Computed values

Formula & Space group & System & Functional & Calculated max. energy gap near EF [eV] & Calculated energy gap between occupied and unoccupied states [eV] & measured \\
\hline
ordered Si0.5Ge0.5 & P3m1, trigonal & - & LDA & 0.491 & 0.491 & Si0.5Ge0.5 (alloy, amorphous): optical gap = 1.43 eV (film, hydrogenated a-Si,Ge:H, about 50 at.% Ge, magnetron sputtered, Tauc plot) \\
WS2 & - & 2D sheet & HSE & 2.554 & 2.554 & - \\